Simulation summary

PET-OMAD-S (machine-learned potential) run on BaScAg2Sb4 (P4mm) finished: c44 = 27.47 GPa
WC run on ordered Ba₀.₅Sr₀.₅TiO₃ (No. 99) finished: ΔE_f = -3.37 eV atom⁻¹